Calculated properties

## barium zinc oxide (BaZn₂O₃) (Immm)
an optimally tuned hybrid (PBE-based) results
SR exact-exchange weight from optimal tuning: 24.6 %
Wannier function spread (tuning orbital): 1.47 Å²